DFT results

r2SCAN run on HgPd in P213 finished: cell parameter a = 5.253 Å, mass density = 14.07 g/cm³, average nearest-neighbor distance ⟨dNN⟩ = 2.791 Å, smallest interatomic separation = 2.791 Å [experiment: a = 5.22 Å (FeSi type (B20)); HgPd (potarite, P4/mmm): density 15.09 g/cm³ (calculated from cell, X-ray)]
N12 run on As2Rh2Sr in P21/c finished: density of states within about 0.4 eV of the Fermi energy = 0.460 states/eV per atom
HSE06 run on C2N4Nb5W in P3m1, P_N defect (site 4 of 4), 1 out of 16 finished: substitution energy = 2.92 eV
r2SCAN run on N6Sc5Y in P4/mmm finished: cell parameter a = 3.243 Å, length of lattice vector c = 13.68 Å
M08-HX run on AsFeHLiO5 in P-1 (remark: not the ground state) finished: calculated maximum bandgap in the neighbourhood of the Fermi energy = 7.810 eV, calculated highest occupied to lowest unoccupied eigenvalue gap = 7.810 eV, highest spin magnetic moment among all atomic sites = 4.475 μB
HSE12 run on Ca3Ge6NiPd2Pt3 in F222 finished: calculated band gap = 0.00 eV
SOGGA11 run on AlCo3NbRh3 in Amm2 finished: density of states within about 0.4 eV of the Fermi energy = 1.200 states/eV per atom
HISS run on CuGdO2, film with its surfaces parallel to the (11-20) planes, roughly 7 angstroms thick, using the ordered phase's crystallographic axes, outermost gadolinium atoms replaced by cobalt finished: E_vac − E_VBM = 6.24 eV